First-principles data

r²SCAN with half a core hole predicts that an O atom (neighbours Ga at 1.89 Å (which has 6 O), In at 2.11 Å (5 O), In at 2.26 Å (4 O); 2.88 Å from the defect) at an O vacancy (charge 0; the missing O was bonded to 2 In and 1 Ga; nearest metals Ga at 1.7 Å, In at 1.9 Å, In at 2.7 Å, In at 3.5 Å and In at 3.6 Å) in amorphous InGaZnO$_{4}$ (remark: such values missed their lab check; a learned potential made the glass) has a shift of the onset of the O K-edge absorption (relative to the same atom without the defect) of -0.63 eV and a shift of the centroid of the O K-edge absorption (relative to the same atom without the defect) of -0.04 eV.